| crystal | space group | functional | result |
|---|---|---|---|
| CrAgAu$_{6}$ | P4/mmm | DFT-r2SCAN | elastic constant C$_{11}$ 162 GPa; elastic constant C$_{12}$ 127 GPa; elastic constant C$_{13}$ 129 GPa; elastic constant C$_{33}$ 161 GPa; elastic constant C$_{44}$ 34.7 GPa; elastic constant C$_{66}$ 33.1 GPa |
| FeNi3 | C2/m | DFT-r2SCAN | elastic constant C$_{46}$ 26.4 GPa |
| Y3VO5(OH)3 | P21/m | r2SCAN+U | elastic constant C$_{11}$ 240 GPa; elastic constant C$_{12}$ 38.6 GPa; elastic constant C$_{13}$ 95.8 GPa; elastic constant C$_{22}$ 204 GPa; elastic constant C$_{23}$ 99.7 GPa; elastic constant C$_{33}$ 211 GPa |
| InAl$_{2}$C | P6$_{3}$/mmc | DFT-r2SCAN | elastic constant C$_{11}$ 263 GPa; elastic constant C$_{12}$ 73.0 GPa; elastic constant C$_{13}$ 16.4 GPa; elastic constant C$_{33}$ 244 GPa; elastic constant C$_{44}$ 28.6 GPa |
| Ba$_{3}$In$_{4}$Ge$_{2}$ | C2/m | DFT-r2SCAN | elastic constant C$_{46}$ -2.8 GPa |
| Ta4RhPt3 | C2/m | DFT-r2SCAN | elastic constant C$_{11}$ 468 GPa; elastic constant C$_{12}$ 193 GPa; elastic constant C$_{13}$ 152 GPa; elastic constant C$_{22}$ 347 GPa; elastic constant C$_{23}$ 243 GPa; elastic constant C$_{33}$ 394 GPa |
| MgRu4Si3 | P4/mmm | DFT-r2SCAN | elastic constant C$_{11}$ 416 GPa; elastic constant C$_{12}$ 189 GPa; elastic constant C$_{13}$ 142 GPa; elastic constant C$_{33}$ 411 GPa; elastic constant C$_{44}$ 111 GPa; elastic constant C$_{66}$ 154 GPa |
| Y3Cu7Al2 | R-3m | DFT-r2SCAN | elastic constant C$_{11}$ 148 GPa; elastic constant C$_{12}$ 81.6 GPa; elastic constant C$_{13}$ 75.9 GPa; elastic constant C$_{33}$ 173 GPa; elastic constant C$_{44}$ 49.0 GPa; elastic constant C$_{14}$ 3.8 GPa |